DFT results

r2SCAN run on HfZrN₂ (space group R-3m, no. 166) finished: crystallographic density Dx = 10.44 g/cm3, ΔE vs. competing phases = 50 meV atom⁻¹, atomisation energy per atom = 7.33 eV/atom, density of states at the Fermi energy = 0.31 per eV per atom
r2SCAN+rVV10 run on CsSi (space group I4₁/a, no. 88) finished: crystallographic density Dx = 3.17 g/cm3, ΔE vs. competing phases = 69 meV atom⁻¹, atomisation energy per atom = 2.92 eV/atom